DFT results

Crystal, Space group, Functional, ΔHf [eV/atom]
NaBaTa₂O₆, P4/mmm, DFT (LDA), -3.18